Calculated properties

Formula & Space group & Theory & Result \\
\hline
MgHgSi$_2$P$_4$ & I-4 & PET-OMAD-S (machine-learned potential) & bulk modulus 79 GPa \\
Ti$_4$N & Pm-3m & PBEsol & formation energy -0.83 eV/atom \\